r2SCAN+rVV10 predicts that ZnGa₂SnP₄ [I-42m, no. 121] has a BTE-calculated LTC along the a axis at room temperature using r2SCAN of 53.31 W/m·K, a b-axis κl at room temperature obtained by solving the BTE with the r²SCAN functional of 53.31 W/m·K, a lattice contribution to the c-axis thermal conductivity at room temperature from Boltzmann transport theory at the r2SCAN level of 50.66 W/m·K, a Λ at κ_cum/κL = 0.5 (r2SCAN phonon BTE, 300 K) of 564.9 nm, an average lattice thermal conductivity κL at room temperature without isotope scattering (Boltzmann transport equation, r2SCAN) of 60.51 W/m·K and a four-phonon scattering fraction for heat-carrying modes at room temperature from the Boltzmann transport equation with r2SCAN of 14.7 %. r²SCAN predicts that Hf₂Ti₃GeO₁₂ [Cmm2, no. 35] has a BTE-calculated LTC along the a axis at room temperature using r2SCAN of 3.15 W/m·K, a b-axis κl at room temperature obtained by solving the BTE with the r²SCAN functional of 3.81 W/m·K, a lattice contribution to the c-axis thermal conductivity at room temperature from Boltzmann transport theory at the r2SCAN level of 3.07 W/m·K, a Λ at κ_cum/κL = 0.5 (r2SCAN phonon BTE, 300 K) of 7.4 nm, an average lattice thermal conductivity κL at room temperature without isotope scattering (Boltzmann transport equation, r2SCAN) of 3.35 W/m·K and a four-phonon scattering fraction for heat-carrying modes at room temperature from the Boltzmann transport equation with r2SCAN of 18.0 %. r²SCAN predicts that Be₄O₃(SeO₄) [P1, no. 1] has a BTE-calculated LTC along the a axis at room temperature using r2SCAN of 8.96 W/m·K, a b-axis κl at room temperature obtained by solving the BTE with the r²SCAN functional of 8.87 W/m·K, a lattice contribution to the c-axis thermal conductivity at room temperature from Boltzmann transport theory at the r2SCAN level of 2.68 W/m·K, a Λ at κ_cum/κL = 0.5 (r2SCAN phonon BTE, 300 K) of 27.6 nm, an average lattice thermal conductivity κL at room temperature without isotope scattering (Boltzmann transport equation, r2SCAN) of 6.97 W/m·K and a four-phonon scattering fraction for heat-carrying modes at room temperature from the Boltzmann transport equation with r2SCAN of 14.1 %. r²SCAN predicts that Na₇BiMg₂HgTeO₁₂ [C2, no. 5] has a BTE-calculated LTC along the a axis at room temperature using r2SCAN of 2.41 W/m·K, a b-axis κl at room temperature obtained by solving the BTE with the r²SCAN functional of 2.71 W/m·K, a lattice contribution to the c-axis thermal conductivity at room temperature from Boltzmann transport theory at the r2SCAN level of 1.34 W/m·K, a Λ at κ_cum/κL = 0.5 (r2SCAN phonon BTE, 300 K) of 16.7 nm, an average lattice thermal conductivity κL at room temperature without isotope scattering (Boltzmann transport equation, r2SCAN) of 2.10 W/m·K and a four-phonon scattering fraction for heat-carrying modes at room temperature from the Boltzmann transport equation with r2SCAN of 11.6 %. r²SCAN predicts that ZrSnO4 [Pc] has a BTE-calculated LTC along the a axis at room temperature using r2SCAN of 8.60 W/m·K, a b-axis κl at room temperature obtained by solving the BTE with the r²SCAN functional of 8.94 W/m·K, a lattice contribution to the c-axis thermal conductivity at room temperature from Boltzmann transport theory at the r2SCAN level of 6.24 W/m·K, a Λ at κ_cum/κL = 0.5 (r2SCAN phonon BTE, 300 K) of 38.8 nm, an average lattice thermal conductivity κL at room temperature without isotope scattering (Boltzmann transport equation, r2SCAN) of 8.00 W/m·K and a four-phonon scattering fraction for heat-carrying modes at room temperature from the Boltzmann transport equation with r2SCAN of 3.4 %. r²SCAN gives alpha-zinc orthophosphate [C2/c, no. 15] a BTE-calculated LTC along the a axis at room temperature using r2SCAN of 2.55 W/m·K, a b-axis κl at room temperature obtained by solving the BTE with the r²SCAN functional of 2.42 W/m·K, a lattice contribution to the c-axis thermal conductivity at room temperature from Boltzmann transport theory at the r2SCAN level of 1.79 W/m·K, a Λ at κ_cum/κL = 0.5 (r2SCAN phonon BTE, 300 K) of 18.3 nm, an average lattice thermal conductivity κL at room temperature without isotope scattering (Boltzmann transport equation, r2SCAN) of 2.21 W/m·K and a four-phonon scattering fraction for heat-carrying modes at room temperature from the Boltzmann transport equation with r2SCAN of 27.0 %. r2SCAN+rVV10 gives LaAgSe₂ [P-42₁m, no. 113] a BTE-calculated LTC along the a axis at room temperature using r2SCAN of 0.94 W/m·K, a b-axis κl at room temperature obtained by solving the BTE with the r²SCAN functional of 0.94 W/m·K, a lattice contribution to the c-axis thermal conductivity at room temperature from Boltzmann transport theory at the r2SCAN level of 1.00 W/m·K, a Λ at κ_cum/κL = 0.5 (r2SCAN phonon BTE, 300 K) of 9.6 nm, an average lattice thermal conductivity κL at room temperature without isotope scattering (Boltzmann transport equation, r2SCAN) of 0.97 W/m·K and a four-phonon scattering fraction for heat-carrying modes at room temperature from the Boltzmann transport equation with r2SCAN of 19.7 %. r²SCAN gives BiScO₃ (bismuth scandate) [R3c, no. 161] a BTE-calculated LTC along the a axis at room temperature using r2SCAN of 3.28 W/m·K, a b-axis κl at room temperature obtained by solving the BTE with the r²SCAN functional of 3.28 W/m·K, a lattice contribution to the c-axis thermal conductivity at room temperature from Boltzmann transport theory at the r2SCAN level of 3.50 W/m·K, a Λ at κ_cum/κL = 0.5 (r2SCAN phonon BTE, 300 K) of 37.6 nm, an average lattice thermal conductivity κL at room temperature without isotope scattering (Boltzmann transport equation, r2SCAN) of 3.36 W/m·K and a four-phonon scattering fraction for heat-carrying modes at room temperature from the Boltzmann transport equation with r2SCAN of 18.6 %. r2SCAN+rVV10 predicts that Te₄S [C2, no. 5] has a BTE-calculated LTC along the a axis at room temperature using r2SCAN of 1.17 W/m·K, a b-axis κl at room temperature obtained by solving the BTE with the r²SCAN functional of 0.85 W/m·K, a lattice contribution to the c-axis thermal conductivity at room temperature from Boltzmann transport theory at the r2SCAN level of 1.55 W/m·K, a Λ at κ_cum/κL = 0.5 (r2SCAN phonon BTE, 300 K) of 20.8 nm, an average lattice thermal conductivity κL at room temperature without isotope scattering (Boltzmann transport equation, r2SCAN) of 1.20 W/m·K and a four-phonon scattering fraction for heat-carrying modes at room temperature from the Boltzmann transport equation with r2SCAN of 7.5 %. r²SCAN predicts that ordered AgIn₀.₅Ga₀.₅TeSe [Pc, no. 7] has a BTE-calculated LTC along the a axis at room temperature using r2SCAN of 1.04 W/m·K, a b-axis κl at room temperature obtained by solving the BTE with the r²SCAN functional of 0.97 W/m·K, a lattice contribution to the c-axis thermal conductivity at room temperature from Boltzmann transport theory at the r2SCAN level of 0.92 W/m·K, a Λ at κ_cum/κL = 0.5 (r2SCAN phonon BTE, 300 K) of 75.3 nm, an average lattice thermal conductivity κL at room temperature without isotope scattering (Boltzmann transport equation, r2SCAN) of 0.98 W/m·K and a four-phonon scattering fraction for heat-carrying modes at room temperature from the Boltzmann transport equation with r2SCAN of 27.2 %. Experimentally, ZnO (P63mc) has a thermal conductivity of 54 W/(m K) (single crystal, along c, 300 K). Experimentally, ZnO (wurtzite, P63mc) has a thermal conductivity of 60 W/(m K) (in the basal plane). r²SCAN gives rocksalt zinc(II) oxide [Fm-3m, no. 225] a BTE-calculated LTC along the a axis at room temperature using r2SCAN of 10.15 W/m·K, a b-axis κl at room temperature obtained by solving the BTE with the r²SCAN functional of 10.15 W/m·K, a lattice contribution to the c-axis thermal conductivity at room temperature from Boltzmann transport theory at the r2SCAN level of 10.15 W/m·K, a Λ at κ_cum/κL = 0.5 (r2SCAN phonon BTE, 300 K) of 28.7 nm, an average lattice thermal conductivity κL at room temperature without isotope scattering (Boltzmann transport equation, r2SCAN) of 10.30 W/m·K and a four-phonon scattering fraction for heat-carrying modes at room temperature from the Boltzmann transport equation with r2SCAN of 19.5 %. r²SCAN predicts that ZrNiGe [P-62m, no. 189] (remark: without scattering by electrons; metallic, and in good metals electrons carry most of the heat; the lattice part leaves out scattering by electrons, so may be too high) has a BTE-calculated LTC along the a axis at room temperature using r2SCAN of 3.31 W/m·K, a b-axis κl at room temperature obtained by solving the BTE with the r²SCAN functional of 3.31 W/m·K, a lattice contribution to the c-axis thermal conductivity at room temperature from Boltzmann transport theory at the r2SCAN level of 7.87 W/m·K, an average lattice thermal conductivity κL at room temperature without isotope scattering (Boltzmann transport equation, r2SCAN) of 5.03 W/m·K and a lattice thermal conductivity along the most conductive direction at room temperature (BTE, r2SCAN) of 7.87 W/m·K. r²SCAN predicts that Be₂GeO₄ [P2₁/c, no. 14] has a BTE-calculated LTC along the a axis at room temperature using r2SCAN of 27.85 W/m·K, a b-axis κl at room temperature obtained by solving the BTE with the r²SCAN functional of 36.88 W/m·K, a lattice contribution to the c-axis thermal conductivity at room temperature from Boltzmann transport theory at the r2SCAN level of 21.16 W/m·K, a Λ at κ_cum/κL = 0.5 (r2SCAN phonon BTE, 300 K) of 161.2 nm, an average lattice thermal conductivity κL at room temperature without isotope scattering (Boltzmann transport equation, r2SCAN) of 29.37 W/m·K and a four-phonon scattering fraction for heat-carrying modes at room temperature from the Boltzmann transport equation with r2SCAN of 2.6 %. r²SCAN predicts that Cu2ZnSiSeS3 [Cm] has a BTE-calculated LTC along the a axis at room temperature using r2SCAN of 7.30 W/m·K, a b-axis κl at room temperature obtained by solving the BTE with the r²SCAN functional of 6.44 W/m·K, a lattice contribution to the c-axis thermal conductivity at room temperature from Boltzmann transport theory at the r2SCAN level of 6.55 W/m·K, a Λ at κ_cum/κL = 0.5 (r2SCAN phonon BTE, 300 K) of 156.6 nm, an average lattice thermal conductivity κL at room temperature without isotope scattering (Boltzmann transport equation, r2SCAN) of 6.82 W/m·K and a four-phonon scattering fraction for heat-carrying modes at room temperature from the Boltzmann transport equation with r2SCAN of 13.5 %. r²SCAN gives Li8ZrW6N12 [C2/m] (remark: without scattering by electrons) a BTE-calculated LTC along the a axis at room temperature using r2SCAN of 30.76 W/m·K, a b-axis κl at room temperature obtained by solving the BTE with the r²SCAN functional of 51.37 W/m·K, a lattice contribution to the c-axis thermal conductivity at room temperature from Boltzmann transport theory at the r2SCAN level of 6.13 W/m·K and a lattice thermal conductivity along the most conductive direction at room temperature (BTE, r2SCAN) of 51.37 W/m·K. In experiments on GaP0.5As0.5 (alloy, F-43m), the thermal conductivity is 0.14 W/(cm K) (polycrystal, 273 K, Te-, Se- or Si-doped, n = 2-4e18 cm-3). r²SCAN gives CuAu-ordered Ga2AsP [P-4m2] a BTE-calculated LTC along the a axis at room temperature using r2SCAN of 47.47 W/m·K, a b-axis κl at room temperature obtained by solving the BTE with the r²SCAN functional of 47.47 W/m·K, a lattice contribution to the c-axis thermal conductivity at room temperature from Boltzmann transport theory at the r2SCAN level of 40.13 W/m·K, a Λ at κ_cum/κL = 0.5 (r2SCAN phonon BTE, 300 K) of 409.1 nm, an average lattice thermal conductivity κL at room temperature without isotope scattering (Boltzmann transport equation, r2SCAN) of 46.21 W/m·K and a four-phonon scattering fraction for heat-carrying modes at room temperature from the Boltzmann transport equation with r2SCAN of 8.0 %. r²SCAN predicts that SmMnSbO [P4/nmm, no. 129] (remark: without scattering by spins) has a BTE-calculated LTC along the a axis at room temperature using r2SCAN of 7.33 W/m·K, a b-axis κl at room temperature obtained by solving the BTE with the r²SCAN functional of 7.33 W/m·K, a lattice contribution to the c-axis thermal conductivity at room temperature from Boltzmann transport theory at the r2SCAN level of 2.90 W/m·K, an average lattice thermal conductivity κL at room temperature without isotope scattering (Boltzmann transport equation, r2SCAN) of 5.93 W/m·K and a lattice thermal conductivity along the most conductive direction at room temperature (BTE, r2SCAN) of 7.33 W/m·K. r²SCAN predicts that K2Zn3Sn2Sb6 [I-4] has a BTE-calculated LTC along the a axis at room temperature using r2SCAN of 0.79 W/m·K, a b-axis κl at room temperature obtained by solving the BTE with the r²SCAN functional of 0.79 W/m·K, a lattice contribution to the c-axis thermal conductivity at room temperature from Boltzmann transport theory at the r2SCAN level of 0.65 W/m·K, a Λ at κ_cum/κL = 0.5 (r2SCAN phonon BTE, 300 K) of 45.8 nm, an average lattice thermal conductivity κL at room temperature without isotope scattering (Boltzmann transport equation, r2SCAN) of 0.74 W/m·K and a four-phonon scattering fraction for heat-carrying modes at room temperature from the Boltzmann transport equation with r2SCAN of 10.2 %. r²SCAN gives BaPbHf2(BO3)4 [P-1] a BTE-calculated LTC along the a axis at room temperature using r2SCAN of 1.77 W/m·K, a b-axis κl at room temperature obtained by solving the BTE with the r²SCAN functional of 1.49 W/m·K, a lattice contribution to the c-axis thermal conductivity at room temperature from Boltzmann transport theory at the r2SCAN level of 1.05 W/m·K, a Λ at κ_cum/κL = 0.5 (r2SCAN phonon BTE, 300 K) of 2.4 nm, an average lattice thermal conductivity κL at room temperature without isotope scattering (Boltzmann transport equation, r2SCAN) of 1.41 W/m·K and a four-phonon scattering fraction for heat-carrying modes at room temperature from the Boltzmann transport equation with r2SCAN of 17.9 %. r²SCAN predicts that ordered MgSe₀.₅S₀.₅ [P-4m2, no. 115] has a BTE-calculated LTC along the a axis at room temperature using r2SCAN of 22.08 W/m·K, a b-axis κl at room temperature obtained by solving the BTE with the r²SCAN functional of 22.08 W/m·K, a lattice contribution to the c-axis thermal conductivity at room temperature from Boltzmann transport theory at the r2SCAN level of 17.15 W/m·K, a Λ at κ_cum/κL = 0.5 (r2SCAN phonon BTE, 300 K) of 100.9 nm, an average lattice thermal conductivity κL at room temperature without isotope scattering (Boltzmann transport equation, r2SCAN) of 21.88 W/m·K and a four-phonon scattering fraction for heat-carrying modes at room temperature from the Boltzmann transport equation with r2SCAN of 10.3 %. r²SCAN predicts that GdMgRuB₆ [Pmma, no. 51] (remark: without scattering by electrons or spins; metallic, and in good metals electrons carry most of the heat; the lattice part leaves out scattering by electrons, so may be too high) has a BTE-calculated LTC along the a axis at room temperature using r2SCAN of 25.39 W/m·K, a b-axis κl at room temperature obtained by solving the BTE with the r²SCAN functional of 31.91 W/m·K, a lattice contribution to the c-axis thermal conductivity at room temperature from Boltzmann transport theory at the r2SCAN level of 17.78 W/m·K, an average lattice thermal conductivity κL at room temperature without isotope scattering (Boltzmann transport equation, r2SCAN) of 28.74 W/m·K and a lattice thermal conductivity along the most conductive direction at room temperature (BTE, r2SCAN) of 31.91 W/m·K. r²SCAN predicts that Cd3Zn17O20 [P-4] has a BTE-calculated LTC along the a axis at room temperature using r2SCAN of 12.80 W/m·K, a b-axis κl at room temperature obtained by solving the BTE with the r²SCAN functional of 12.80 W/m·K, a lattice contribution to the c-axis thermal conductivity at room temperature from Boltzmann transport theory at the r2SCAN level of 12.58 W/m·K, a Λ at κ_cum/κL = 0.5 (r2SCAN phonon BTE, 300 K) of 105.2 nm, an average lattice thermal conductivity κL at room temperature without isotope scattering (Boltzmann transport equation, r2SCAN) of 13.38 W/m·K and a four-phonon scattering fraction for heat-carrying modes at room temperature from the Boltzmann transport equation with r2SCAN of 10.3 %. r²SCAN predicts that Ba₇Cd₂Zn₄Hf₄O₂₁ [Cm, no. 8] has a BTE-calculated LTC along the a axis at room temperature using r2SCAN of 1.50 W/m·K, a b-axis κl at room temperature obtained by solving the BTE with the r²SCAN functional of 1.52 W/m·K, a lattice contribution to the c-axis thermal conductivity at room temperature from Boltzmann transport theory at the r2SCAN level of 1.58 W/m·K, a Λ at κ_cum/κL = 0.5 (r2SCAN phonon BTE, 300 K) of 40.0 nm, an average lattice thermal conductivity κL at room temperature without isotope scattering (Boltzmann transport equation, r2SCAN) of 1.54 W/m·K and a four-phonon scattering fraction for heat-carrying modes at room temperature from the Boltzmann transport equation with r2SCAN of 11.7 %. r2SCAN+rVV10 gives In₇Ir₉S₂₄ [R3, no. 146] a BTE-calculated LTC along the a axis at room temperature using r2SCAN of 6.88 W/m·K, a b-axis κl at room temperature obtained by solving the BTE with the r²SCAN functional of 6.88 W/m·K, a lattice contribution to the c-axis thermal conductivity at room temperature from Boltzmann transport theory at the r2SCAN level of 4.75 W/m·K, a Λ at κ_cum/κL = 0.5 (r2SCAN phonon BTE, 300 K) of 133.9 nm, an average lattice thermal conductivity κL at room temperature without isotope scattering (Boltzmann transport equation, r2SCAN) of 6.18 W/m·K and a four-phonon scattering fraction for heat-carrying modes at room temperature from the Boltzmann transport equation with r2SCAN of 4.0 %. r2SCAN+rVV10 gives orthorhombic magnesium germanium nitride [Pna2₁, no. 33] a BTE-calculated LTC along the a axis at room temperature using r2SCAN of 63.25 W/m·K, a b-axis κl at room temperature obtained by solving the BTE with the r²SCAN functional of 67.11 W/m·K, a lattice contribution to the c-axis thermal conductivity at room temperature from Boltzmann transport theory at the r2SCAN level of 68.74 W/m·K, a Λ at κ_cum/κL = 0.5 (r2SCAN phonon BTE, 300 K) of 283.5 nm, an average lattice thermal conductivity κL at room temperature without isotope scattering (Boltzmann transport equation, r2SCAN) of 73.43 W/m·K and a four-phonon scattering fraction for heat-carrying modes at room temperature from the Boltzmann transport equation with r2SCAN of 1.9 %. r2SCAN+rVV10 predicts that CsAg3Hg2SnAs4Te2Se10 [C2] has a BTE-calculated LTC along the a axis at room temperature using r2SCAN of 0.21 W/m·K, a b-axis κl at room temperature obtained by solving the BTE with the r²SCAN functional of 0.21 W/m·K, a lattice contribution to the c-axis thermal conductivity at room temperature from Boltzmann transport theory at the r2SCAN level of 0.25 W/m·K, a Λ at κ_cum/κL = 0.5 (r2SCAN phonon BTE, 300 K) of 3.3 nm, an average lattice thermal conductivity κL at room temperature without isotope scattering (Boltzmann transport equation, r2SCAN) of 0.22 W/m·K and a four-phonon scattering fraction for heat-carrying modes at room temperature from the Boltzmann transport equation with r2SCAN of 25.0 %. r2SCAN+rVV10 gives TaNbSiTe₄ [P2₁/c, no. 14] a BTE-calculated LTC along the a axis at room temperature using r2SCAN of 18.37 W/m·K, a b-axis κl at room temperature obtained by solving the BTE with the r²SCAN functional of 17.87 W/m·K, a lattice contribution to the c-axis thermal conductivity at room temperature from Boltzmann transport theory at the r2SCAN level of 2.96 W/m·K, a Λ at κ_cum/κL = 0.5 (r2SCAN phonon BTE, 300 K) of 119.5 nm, an average lattice thermal conductivity κL at room temperature without isotope scattering (Boltzmann transport equation, r2SCAN) of 12.85 W/m·K and a four-phonon scattering fraction for heat-carrying modes at room temperature from the Boltzmann transport equation with r2SCAN of 2.0 %. r2SCAN+rVV10 predicts that ordered GeSe₀.₈₇₅S₀.₁₂₅ [P-1, no. 2] has a BTE-calculated LTC along the a axis at room temperature using r2SCAN of 5.72 W/m·K, a b-axis κl at room temperature obtained by solving the BTE with the r²SCAN functional of 5.67 W/m·K, a lattice contribution to the c-axis thermal conductivity at room temperature from Boltzmann transport theory at the r2SCAN level of 2.01 W/m·K, a Λ at κ_cum/κL = 0.5 (r2SCAN phonon BTE, 300 K) of 35.7 nm, an average lattice thermal conductivity κL at room temperature without isotope scattering (Boltzmann transport equation, r2SCAN) of 3.86 W/m·K and a four-phonon scattering fraction for heat-carrying modes at room temperature from the Boltzmann transport equation with r2SCAN of 9.0 %. Experimentally, CuInTe2 (I-42d) has a thermal conductivity of 4.9 W/(m K) (chalcopyrite, 300 K). r2SCAN+rVV10 predicts that CuInTe₂ (copper indium telluride) [I-42d, no. 122] has a BTE-calculated LTC along the a axis at room temperature using r2SCAN of 8.18 W/m·K, a b-axis κl at room temperature obtained by solving the BTE with the r²SCAN functional of 8.18 W/m·K, a lattice contribution to the c-axis thermal conductivity at room temperature from Boltzmann transport theory at the r2SCAN level of 8.02 W/m·K, a Λ at κ_cum/κL = 0.5 (r2SCAN phonon BTE, 300 K) of 138.7 nm, an average lattice thermal conductivity κL at room temperature without isotope scattering (Boltzmann transport equation, r2SCAN) of 8.23 W/m·K and a four-phonon scattering fraction for heat-carrying modes at room temperature from the Boltzmann transport equation with r2SCAN of 19.0 %. r²SCAN gives chalcopyrite-type BeSiP₂ a BTE-calculated LTC along the a axis at room temperature using r2SCAN of 124.00 W/m·K, a b-axis κl at room temperature obtained by solving the BTE with the r²SCAN functional of 124.00 W/m·K, a lattice contribution to the c-axis thermal conductivity at room temperature from Boltzmann transport theory at the r2SCAN level of 131.02 W/m·K, a Λ at κ_cum/κL = 0.5 (r2SCAN phonon BTE, 300 K) of 639.0 nm, an average lattice thermal conductivity κL at room temperature without isotope scattering (Boltzmann transport equation, r2SCAN) of 128.64 W/m·K and a four-phonon scattering fraction for heat-carrying modes at room temperature from the Boltzmann transport equation with r2SCAN of 5.0 %. r²SCAN predicts that AlRhO3 [C2/m] has a BTE-calculated LTC along the a axis at room temperature using r2SCAN of 35.55 W/m·K, a b-axis κl at room temperature obtained by solving the BTE with the r²SCAN functional of 92.48 W/m·K, a lattice contribution to the c-axis thermal conductivity at room temperature from Boltzmann transport theory at the r2SCAN level of 40.46 W/m·K, a Λ at κ_cum/κL = 0.5 (r2SCAN phonon BTE, 300 K) of 110.8 nm, an average lattice thermal conductivity κL at room temperature without isotope scattering (Boltzmann transport equation, r2SCAN) of 57.20 W/m·K and a four-phonon scattering fraction for heat-carrying modes at room temperature from the Boltzmann transport equation with r2SCAN of 3.3 %. r²SCAN gives MgPtO₃ [C2/m, no. 12] a BTE-calculated LTC along the a axis at room temperature using r2SCAN of 28.40 W/m·K, a b-axis κl at room temperature obtained by solving the BTE with the r²SCAN functional of 27.22 W/m·K, a lattice contribution to the c-axis thermal conductivity at room temperature from Boltzmann transport theory at the r2SCAN level of 17.62 W/m·K, a Λ at κ_cum/κL = 0.5 (r2SCAN phonon BTE, 300 K) of 88.3 nm, an average lattice thermal conductivity κL at room temperature without isotope scattering (Boltzmann transport equation, r2SCAN) of 24.84 W/m·K and a four-phonon scattering fraction for heat-carrying modes at room temperature from the Boltzmann transport equation with r2SCAN of 4.0 %.